[DFT (PBE)] TaNbO4 [Cmmm], at 12 GPa: distance from niobium to the furthest atom in its first coordination sphere = 2.061 angstrom, change in cell volume = -4.379 %
[r2SCAN meta-GGA] Hf2NbTi5Si8 [Pmm2], +2.4% biaxial strain in the (010) plane: distance from niobium to the furthest atom in its first coordination sphere = 2.957 angstrom, (010) out-of-plane strain = -2.357 %
[r2SCAN meta-GGA] Ta2Nb4CN2 [C2], +0.5% uniaxial strain along [001]: distance from niobium to the furthest atom in its first coordination sphere = 2.179 angstrom, mean transverse normal strain = -0.145 %
[DFT (PBE)] Ta5NbN6 [Imm2]: distance from niobium to the furthest atom in its first coordination sphere = 2.062 angstrom